r²SCAN+rVV10 run on non-crystalline SiO2 with 4.1 surface OH groups per square nanometer, reaction O-H* + HfCp(OMe)3 → O-Hf(C5H5)(OMe)2* + MeOH (HfCp(OMe)3 = (cyclopentadienyl)trimethoxohafnium) at a full inhibitor layer of bis(dimethylamino)dimethylsilane (bound by SiMe2(NMe2)2 + H* → SiC4H12N* + C2H7N; 2.1 per nm²), 1.45 nm² surface unit cell (remark: one patch of a glass that a learned potential made; the slab has a lower form) finished: reacting H-O distance at the transition state (shorter of two) = 1.07 Å, reacting H-O distance at the transition state (longer of two) = 1.37 Å, reacting Hf-O distance at the transition state (shorter of two) = 2.14 Å, reacting Hf-O distance at the transition state (longer of two) = 2.50 Å